the antiparallel AbC BaaB stacking of a GaSe-prototype InS layer on a SnSe2 layer (sites lettered from the bottom, anions in capitals, strained to a common lattice) was studied in rev-vdW-DF2 (remark: not checked against measurements; sensitive to the choice of valence shells), where its energy relative to AbC AccA stacking equals 3.21 meV per unit cell and its interlayer spacing d (between the facing atomic planes) equals 2.987 Å.